Computed values

At the r2SCAN+rVV10 level, Sn2SiO6 (space group P21/c, no. 14) shows a calculated least direct gap of 2.28 eV. According to r2SCAN+U, Na9Tl3NiCo7W6O32 (space group P1) has a largest atomic moment of 2.46 μB, a magnetisation of 0.00 T and a lead of parallel spins over the best other order of -68 meV per magnetic atom.